{"formula": "gaseous Fe(CO)4(N2)", "case": "name: tetracarbonyl(dinitrogen)iron", "xc": "ωB97X-D3(BJ)", "largest carbon–iron–nitrogen bond angle [°]": 180}